Calculations on La4GeAsI2 in P2/m, no. 10 with r²SCAN+rVV10 yield a resistivity times mean free path along worst axis of 67.3 ×10⁻¹⁶ Ω m². With r²SCAN, we obtain for CsH2ClF8 in P-1, no. 2 a volume of 15.9 Å³/atom. With r²SCAN+rVV10 shifted to the HSE06 gap, we obtain for Tl6AtBr5 in C2/m, no. 12 a calculated onset above band gap of 0.08 eV, an onset of direct absorption at 10 per μm of 3.43 eV, a direct absorption at 589 nm of 0.00 per μm and an efficiency of an ideal solar cell 0.5 μm thick by direct absorption of 10.2 %. With HSE06, we obtain for Gd3O4Cl in Cmcm, no. 63 a calculated least direct gap of 5.44 eV.